DFT results

Tm, (001) surface slab, ca. 8 Å thick, outermost thulium exchanged for lanthanum by r2SCAN (remark: doubtful: the cell isn't fully relaxed) => electron work function 2.8 eV
InPd2Zr, (110) surface slab, ca. 7 Å thick, outermost indium exchanged for lead by TASK => electron work function 3.6 eV